(101) delta′-dititanium nitride surface, 3.7 Å thick layer by PBEsol -> surface energy γ 2.64 J/m^2
(100) Cu2In2Sb surface (C2/m, #12), 12.8 Å thick layer by BEEF-vdW (remark: doubtful: it includes the strain energy of another functional's geometry) -> surface energy γ 0.38 J/m^2
CoAgAl2 (I-4m2), (100) surface, 9.1 Å film by r2SCAN -> surface energy γ 1.70 J/m^2
(100) HfNi7As2 surface (I4/mmm, #139), 7.4 Å thick layer by r2SCAN -> surface energy γ 1.71 J/m^2
(10-11) Pt2Sn3 surface (R-3c, #167), 8.3 Å thick layer by HSE06 (remark: doubtful: it includes the strain energy of another functional's geometry) -> surface energy γ 1.01 J/m^2
(100) Y2ScGe2 surface (P4/mbm, #127), 14.5 Å thick layer by PBEsol -> surface energy γ 1.62 J/m^2
V9Mo (C2/m), (110) surface, 8.0 Å film by PBEsol -> surface energy γ 2.97 J/m^2
(11-20) TiCoAl2 surface (R-3m, #166), 8.3 Å thick layer by r²SCAN+rVV10 (remark: doubtful: it includes the strain energy of another functional's geometry) -> surface energy γ 1.70 J/m^2
Ti2VGe6 (C222), (001) surface, 6.7 Å film by r2SCAN -> surface energy γ 1.60 J/m^2
BaPt2Ga2 (P4/nmm), (100) surface, 8.9 Å film by MACE-MPA-0 (machine-learned potential) -> surface energy γ 0.68 J/m^2
GdScSi (I4/mmm), (100) surface, 4.2 Å film by SevenNet-l3i5 (machine-learned potential) -> surface energy γ 0.93 J/m^2
(10-10) La3IrNi2Zn3 surface (P-62m, #189), 6.2 Å thick layer by SevenNet-0 (machine-learned potential) -> surface energy γ 0.80 J/m^2
Sc6Sn2N (Fm-3m), (111) surface, 15.4 Å film by MACE-MPA-0 (machine-learned potential) -> surface energy γ 1.06 J/m^2
(001) Ca2Ni surface (Cmcm, #63), 7.9 Å thick layer by HISS (remark: doubtful: it includes the strain energy of another functional's geometry) -> surface energy γ 0.61 J/m^2
(001) VCu2 surface (I4/mmm, #139), 11.3 Å thick layer by PET-OMat-S (machine-learned potential) -> surface energy γ 1.52 J/m^2
(100) RbCaSb surface (P4/nmm, #129), 16.0 Å thick layer by PBEsol -> surface energy γ 0.45 J/m^2
(100) HfPtZn surface (Cmcm, #63), 4.3 Å thick layer by PBEsol -> surface energy γ 1.98 J/m^2
(110) Cs2NaTiCl6 surface (Fm-3m, #225), 14.6 Å thick layer by PET-OMat-S (machine-learned potential) -> surface energy γ 0.17 J/m^2
TaRhCoZn (F-43m), (110) surface, 6.4 Å film by PET-OMat-S (machine-learned potential) -> surface energy γ 1.93 J/m^2
(010) La2CoPtO6 surface (P21/c, #14), 5.8 Å thick layer by optB88-vdW (remark: doubtful: it includes the strain energy of another functional's geometry) -> surface energy γ 1.18 J/m^2
(010) Rb2CuVS4 surface (Fddd, #70), 16.6 Å thick layer by HSE06 -> surface energy γ 0.25 J/m^2
(100) NaAg2Cl3 surface (I4/mmm, #139), 5.8 Å thick layer by AM05 (remark: doubtful: it includes the strain energy of another functional's geometry) -> surface energy γ 0.38 J/m^2
(10-10) Sr2PtIn6 surface (P-3m1, #164), 11.4 Å thick layer by PBEsol -> surface energy γ 0.58 J/m^2
(11-20) V4AuC2S surface (P-6m2, #187), 7.5 Å thick layer by PBEsol -> surface energy γ 2.50 J/m^2
(110) ZrRuCoGa surface (F-43m, #216), 6.5 Å thick layer by HSE06 (remark: doubtful: it includes the strain energy of another functional's geometry) -> surface energy γ 2.44 J/m^2
Y3PdZn3Si2 (P-62m), (10-10) surface, 5.9 Å film by LDA (remark: doubtful: it includes the strain energy of another functional's geometry) -> surface energy γ 1.68 J/m^2
(100) hafnium oxide surface (Pmn21, #31), 8.5 Å thick layer by LDA (remark: doubtful: it includes the strain energy of another functional's geometry) -> surface energy γ 2.15 J/m^2
(10-10) Y6GaAs2 surface (P-62m, #189), 13.6 Å thick layer by PET-MAD-S 1.6 (machine-learned potential) -> surface energy γ 0.83 J/m^2
(11-20) LiTaO2 surface (P63/mmc, #194), 4.3 Å thick layer by PBEsol -> surface energy γ 2.41 J/m^2
(100) ordered Cd0.8Hg0.2Se surface (I-4m2, #119), 4.3 Å thick layer by PET-OMat-S (machine-learned potential) -> surface energy γ 0.19 J/m^2
(100) In2BP3 surface (I-4m2, #119), 3.7 Å thick layer by r2SCAN -> surface energy γ 0.49 J/m^2
CdO (Pm-3n), (111) surface, 3.6 Å film by BLYP -> surface energy γ 0.51 J/m^2 [lab value: CdO (Fm-3m): mean surface energy = 0.5 J/m² (rough surface enthalpy from heat of dissolution of powder, heat of solution calorimetry)]